Calculated properties

DFT (PBEsol) predicts that the BaNi2P4(0 0 1) surface (space group Cccm) (ISPIN = 1) has a surface formation energy of 0.76 J/m2. DFT (r2SCAN) predicts that the Ca7Mn16SiAs16(0 1 0) surface (space group Cm) has a surface formation energy of 0.89 J/m2.